DFT results

[r2SCAN on r2SCAN+rVV10 geometries] adsorbate-free Co (0001) facet, surface Co atom (bonded to 9 Co, and to Ge of the adsorbate; level with the adsorbate-free surface's top heavy atom; one of 2 alike) beside reacted GeCl4 (split into Ge (on Co) and 4 × Cl (on Co)), coverage = 1.19/nm2 (remark: other products may be lower): Bader charge of Co (ground state) = -0.08 e, Bader charge of Co (with the core hole, counting its charge) = -0.17 e, local spin moment of Co (ground state) = 1.67 μB, local spin moment of Co (with the core hole) = 0.36 μB